[PBE] ZrNbGaC [P-3m1]: net magnetic moment μ = 0.00 μ_B/atom